DFT results

formula; case; theory; remark; thermochemical threshold energy at 0 K [eV]
the gas-phase dissociative ionization e⁻ + B(tBu)Cl2 → B(tBu)Cl + Cl⁺ + 2 e⁻; -; CCSD(T)//ωB97X-D3(BJ); not checked against measurements; 18.09
dipolar dissociation (DD) channel e + B2(OH)4 → H⁻ + [HOB(OH)B(O)OH]⁺ + e (gas phase, rearranged cation); parent molecule: tetrahydroxydiboron; r²SCAN-D4//ωB97X-D3(BJ); not checked against measurements; 8.71